First-principles data

With GGA-PBEsol, we obtain for HfFe2 (space group Fd-3m) a volume per atom of 13.5 Å³/atom.
With PET-OMat-S+D3(BJ) (machine-learned potential), we obtain for Ga2InB3N6 (space group P-62m) a formation enthalpy of 0.41 eV atom⁻¹.
Calculations on Y2CuInO5 (space group P3m1) with rev-vdW-DF2 yield a volume per atom of 13.9 Å³/atom.
Calculations on Mg2PdH4 (space group I4/mmm) with r²SCAN yield a formation enthalpy of -0.25 eV atom⁻¹.